DFT results

transition-state theory on r²SCAN+rVV10 with PBEsol's prefactor run on single antimony adatom at an A-type step, with its square microfacet, on Rh(111) (remark: this method missed its lab check on barriers; the slab's magnetism may be an artefact) finished: k_hop,down per path (T = 25 °C) = 460 s⁻¹, k_hop,down per path (T = 100 °C) = 39000 s⁻¹, k_hop,down per path (T = 250 °C) = 6.3e+06 s⁻¹, k_hop,down per path (T = 400 °C) = 1e+08 s⁻¹
transition-state theory on PBEsol run on isolated In(ads) at step B (triangular microfacet) of Ru(0001) (remark: the same calculation in r2SCAN+rVV10 missed its lab check on barriers) finished: k_hop,down per path (T = 25 °C) = 120000 s⁻¹, k_hop,down per path (T = 100 °C) = 3e+06 s⁻¹, k_hop,down per path (T = 250 °C) = 1.2e+08 s⁻¹, k_hop,down per path (T = 400 °C) = 9e+08 s⁻¹
transition-state theory on r²SCAN+rVV10 run on single bismuth adatom at an A-type step, with its square microfacet, on Au(111) (remark: this method missed its lab check on barriers) finished: k_hop,down per path (T = 25 °C) = 19000 s⁻¹, k_hop,down per path (T = 100 °C) = 760000 s⁻¹, k_hop,down per path (T = 250 °C) = 4.9e+07 s⁻¹, k_hop,down per path (T = 400 °C) = 5e+08 s⁻¹
transition-state theory on RPBE with r²SCAN+rVV10's prefactor run on single Zr adatom at a close-packed step on vicinal Ir(100) (remark: the same calculation in r2SCAN+rVV10 missed its lab check on barriers) finished: k_hop,down per path (T = 25 °C) = 1.5e-15 s⁻¹, k_hop,down per path (T = 100 °C) = 4.4e-10 s⁻¹, k_hop,down per path (T = 250 °C) = 0.00076 s⁻¹, k_hop,down per path (T = 400 °C) = 2.2 s⁻¹